Ta4AlC3 (P63/mmc), at 300 K / r²SCAN (remark: metallic, and in good metals electrons carry most of the heat; the lattice part leaves out scattering by electrons, so may be too high) / electronic thermal conductivity from the Wiedemann–Franz law at 300 K 15 W/(m K) / κ_lat 37 W/(m K) / lattice thermal conductivity κ_pure of isotopically pure material 38 W/(m K) / lattice thermal conductivity including grain-boundary scattering (100 nm grains) 18 W/(m K) / phonon thermal diffusivity 15 mm²/s / isochoric volumetric heat capacity 2.50 MJ/(m³ K) / heat-capacity-weighted anharmonic linewidth (% of frequency) 0.31 [measured: thermal conductivity 19 W/(m K) (413 MAX phase, 298 K, lattice part)]
C40 TiSi2 (P6222), at 300 K / r²SCAN (remark: metallic, and in good metals electrons carry most of the heat; the lattice part leaves out scattering by electrons, so may be too high) / electronic thermal conductivity from the Wiedemann–Franz law at 300 K 54 W/(m K) / intragrain lattice thermal conductivity along a for a grain size of 100 nm 13 W/(m K) / phonon thermal conductivity in the b direction inside one 100 nm grain 13 W/(m K) / lattice thermal conductivity along the c axis within a single 100 nm grain 15 W/(m K)
δ′-niobium nitride (P63/mmc), at 300 K / r²SCAN (remark: metallic, and in good metals electrons carry most of the heat; the lattice part leaves out scattering by electrons, so may be too high) / electronic thermal conductivity from the Wiedemann–Franz law at 300 K 41 W/(m K) / intragrain lattice thermal conductivity along a for a grain size of 100 nm 56 W/(m K) / phonon thermal conductivity in the b direction inside one 100 nm grain 56 W/(m K) / lattice thermal conductivity along the c axis within a single 100 nm grain 37 W/(m K)
PtTe (R-3m), at 300 K / r2SCAN+rVV10 (remark: metallic, and in good metals electrons carry most of the heat; the lattice part leaves out scattering by electrons, so may be too high) / κ_e at 300 K (Wiedemann–Franz, r2SCAN) 55 W/(m K) / κ_lat 9.1 W/(m K) / lattice thermal conductivity κ_pure of isotopically pure material 9.2 W/(m K) / lattice thermal conductivity including grain-boundary scattering (100 nm grains) 5.0 W/(m K) / phonon thermal diffusivity 5.2 mm²/s / isochoric volumetric heat capacity 1.75 MJ/(m³ K) / heat-capacity-weighted anharmonic linewidth (% of frequency) 0.57
orthorhombic SnAg3, at 300 K / r²SCAN (remark: metallic, and in good metals electrons carry most of the heat; the lattice part leaves out scattering by electrons, so may be too high) / electronic thermal conductivity from the Wiedemann–Franz law at 300 K 76 W/(m K) / κ_lat 1.1 W/(m K) / lattice thermal conductivity κ_pure of isotopically pure material 1.1 W/(m K) / lattice thermal conductivity including grain-boundary scattering (100 nm grains) 0.99 W/(m K) / phonon thermal diffusivity 0.52 mm²/s / isochoric volumetric heat capacity 2.16 MJ/(m³ K) / heat-capacity-weighted anharmonic linewidth (% of frequency) 7.1
C54 titanium digermanide (Fddd), at 300 K / r²SCAN (remark: metallic, and in good metals electrons carry most of the heat; the lattice part leaves out scattering by electrons, so may be too high) / electronic thermal conductivity from the Wiedemann–Franz law at 300 K 52 W/(m K) / lattice contribution to the thermal conductivity parallel to a 7.3 W/(m K) / lattice thermal conductivity along the b axis 7.1 W/(m K) / lattice thermal conductivity along the c axis 14 W/(m K)
Fe2P-type Pd2Ge, at 300 K / r²SCAN (remark: metallic, and in good metals electrons carry most of the heat; the lattice part leaves out scattering by electrons, so may be too high) / electronic thermal conductivity from the Wiedemann–Franz law at 300 K 44 W/(m K) / κ_lat 1.1 W/(m K) / lattice thermal conductivity κ_pure of isotopically pure material 1.1 W/(m K) / lattice thermal conductivity including grain-boundary scattering (100 nm grains) 1.0 W/(m K) / phonon thermal diffusivity 0.43 mm²/s / isochoric volumetric heat capacity 2.63 MJ/(m³ K) / heat-capacity-weighted anharmonic linewidth (% of frequency) 7.0
AlB2-type hafnium diboride (P6/mmm), at 300 K / r²SCAN (remark: metallic, and in good metals electrons carry most of the heat; the lattice part leaves out scattering by electrons, so may be too high) / electronic thermal conductivity from the Wiedemann–Franz law at 300 K 140 W/(m K) / κ_lat 100 W/(m K) / lattice thermal conductivity κ_pure of isotopically pure material 130 W/(m K) / lattice thermal conductivity including grain-boundary scattering (100 nm grains) 34 W/(m K) / phonon thermal diffusivity 39 mm²/s / isochoric volumetric heat capacity 2.70 MJ/(m³ K) / heat-capacity-weighted anharmonic linewidth (% of frequency) 0.23 [measured: thermal conductivity 100 W/(m K) (hexagonal, ceramic, 298 K)]
ZrGe2 (Cmcm), at 300 K / r²SCAN (remark: metallic, and in good metals electrons carry most of the heat; the lattice part leaves out scattering by electrons, so may be too high) / electronic thermal conductivity from the Wiedemann–Franz law at 300 K 27 W/(m K) / κ_lat 14 W/(m K) / lattice thermal conductivity κ_pure of isotopically pure material 16 W/(m K) / lattice thermal conductivity including grain-boundary scattering (100 nm grains) 10 W/(m K) / phonon thermal diffusivity 6.6 mm²/s / isochoric volumetric heat capacity 2.14 MJ/(m³ K) / heat-capacity-weighted anharmonic linewidth (% of frequency) 0.58
YNiSi (Pnma), at 300 K / r²SCAN (remark: metallic, and in good metals electrons carry most of the heat; the lattice part leaves out scattering by electrons, so may be too high) / electronic thermal conductivity from the Wiedemann–Franz law at 300 K 17 W/(m K) / κ_lat 4.4 W/(m K) / lattice thermal conductivity κ_pure of isotopically pure material 4.4 W/(m K) / lattice thermal conductivity including grain-boundary scattering (100 nm grains) 3.0 W/(m K) / phonon thermal diffusivity 1.9 mm²/s / isochoric volumetric heat capacity 2.26 MJ/(m³ K) / heat-capacity-weighted anharmonic linewidth (% of frequency) 2.1
Sn4Pd (Ccce), at 300 K / r²SCAN (remark: metallic, and in good metals electrons carry most of the heat; the lattice part leaves out scattering by electrons, so may be too high) / electronic contribution to the thermal conductivity (WF law, PBEsol, 300 K) 32 W/(m K) / κ_lat 1.6 W/(m K) / lattice thermal conductivity κ_pure of isotopically pure material 1.6 W/(m K) / lattice thermal conductivity including grain-boundary scattering (100 nm grains) 1.1 W/(m K) / phonon thermal diffusivity 0.93 mm²/s / isochoric volumetric heat capacity 1.68 MJ/(m³ K) / heat-capacity-weighted anharmonic linewidth (% of frequency) 3.2
ε-SnCu3 (Pmmn), at 300 K / r²SCAN (remark: metallic, and in good metals electrons carry most of the heat; the lattice part leaves out scattering by electrons, so may be too high) / electronic thermal conductivity from the Wiedemann–Franz law at 300 K 120 W/(m K) / κ_lat 1.9 W/(m K) / lattice thermal conductivity κ_pure of isotopically pure material 1.9 W/(m K) / lattice thermal conductivity including grain-boundary scattering (100 nm grains) 1.6 W/(m K) / phonon thermal diffusivity 0.67 mm²/s / isochoric volumetric heat capacity 2.85 MJ/(m³ K) / heat-capacity-weighted anharmonic linewidth (% of frequency) 4.7 [measured: thermal conductivity 70.4 W/(m K) (orthorhombic Cu3Ti type)]